Simulation summary

Pt2HfSe5Te in P3m1, trigonal (-0.8% biaxial strain in the (0001) plane) was studied in HISS, where its computed band gap equals 0.6 eV.
Within optB88-vdW, RuRh2Ta in P4/mmm, tetragonal (on the lattice of TaRh2Ni) is found to have a density of states within about 0.2 eV of the Fermi level of 0.782 states/eV per atom and a mean Fermi velocity of 4.801 10⁵ m/s.
barium zincate in P3121, trigonal (-1.2% uniaxial strain along [0001]) was studied in DFT (r2SCAN), where its computed band gap equals 2.9 eV.
Within DFT-PBEsol, BiAgLi2Cl6 in R3, rhombohedral is found to have a lowest optical phonon at the zone centre (negative if imaginary) of 46.59 cm⁻¹, a mean electronic relative permittivity of 4.204, a long-wavelength refractive index (mean over directions) of 2.050 and a birefringence (extraordinary less ordinary index) of -0.019.
Within DFT-PBEsol, Hg2Tl2RbCsS4 in P2, monoclinic (+1% biaxial strain in the (001) plane, other dimensions held) is found to have an energy relative to the unstrained cell of 0.505 meV/atom and a mean in-plane stress, positive in tension of 0.232 GPa.
Within optPBE-vdW, Al2CaC2 in P-3m1, trigonal (at 4 GPa) is found to have a volume of 13 Å³ per atom.
Within DFT-PBEsol, Al3NiIr2Ti3 in P-62m, hexagonal (+1.5% biaxial strain in the (0001) plane) is found to have a density of states within about 0.2 eV of the Fermi level of 0.459 states/eV per atom, an energy relative to the unstrained cell of 6.638 meV/atom and a mean in-plane stress, positive in tension of 4.659 GPa.
Within hybrid DFT (HSE06), V2RhC in P63/mmc is found to have a density of states within about 0.2 eV of the Fermi level of 0.515 states/eV per atom.